DFT results

- Bi2SiO5 [Cmc21]: r²SCAN, under hydrostatic pressure bulk modulus under hydrostatic pressure 75 GPa
- Pb<sub>3</sub>ZrTi<sub>2</sub>O<sub>9</sub> [Pmm2]: r²SCAN, under hydrostatic pressure bulk modulus under hydrostatic pressure 71 GPa